Simulation summary

When In2Ga2N3As (#8) is calculated with PET-OMAD-S (machine-learned potential), the V/N is 15.9 Å³ per atom.
We ran GGA-PBE on Pt3NiTe4 (#160) (-3.6% uniaxial strain along [11-20]) and found that its density of states within about 0.2 eV of the Fermi energy is 0.499 states/eV per atom.
We ran SevenNet-0 (machine-learned potential) on ε-FeSi (#198) (-0.8% uniaxial strain along [111]) and found that its V/N is 11.0 Å³ per atom.
We ran PW91 on Cu and found that its elastic stiffness constant C44 is 74.73 GPa. Experiment gives it a C44 of 75 GPa (from elastic measurements).
We ran GGA-PBE on 4H-Ag (P63/mmc) (started as P63/mmc) and found that its density of states within about 0.2 eV of the Fermi energy is 0.280 states/eV per atom and its energy difference ΔE with respect to the R-3m phase is -1.21 meV atom⁻¹.
We ran EAM (force field) on PtPd2 (#139) and found that its V/N is 14.7 Å³ per atom.
When SnSi5C2Ge4 (Cm) is calculated with PET-MAD-S 1.6 (machine-learned potential), the K0 is 97 GPa.
When BC8 Sn is calculated with PET-OMAD-S (machine-learned potential), the frequency of the lowest Γ-point optical mode (negative values denote imaginary frequencies) is 18.56 cm⁻¹.
When RbZn2AsSe (#119) is calculated with r2SCAN0, the calculated energy band gap is 1.33 eV.
We ran MACE-MPA-0 (machine-learned potential) on CoAgCu2 (#191) and found that its K0 is 88 GPa.
When InGaNSb (#160) (+1% biaxial strain in the (0001) plane) is calculated with GGA-PBE (remark: doubtful), the mean carrier speed at the Fermi energy is 4.523 10⁵ m/s and the ΔE vs. the undeformed cell is 1.437 meV atom⁻¹.
When Bi3AlO6 (#44) is calculated with GGA-PBEsol, the D_calc is 8.705 g/cm^3, the mean NN distance is 2.070 Å, the lattice constant a is 3.330 Å, the b is 11.86 Å, the c is 7.246 Å and the mean first-shell distance at the Bi site is 2.373 Å.
When KSnO3 (#99) (+5.4% shear strain between [100] and [001]) is calculated with GGA-PBEsol, the calculated energy band gap is 0.00 eV.
When InGa3O6 (#146) is calculated with GGA-PBE, the V/N is 10.8 Å³ per atom.
We ran r²SCAN on AsGa3N4 (#156) (on the lattice of InGa3N4) and found that its mean NN distance is 1.966 Å and its mean distance d_avg of the 4 nearest atoms from the As site is 2.172 Å.
When GeTiCSn (#156) is calculated with AM05, the formation enthalpy is 0.50 eV/atom.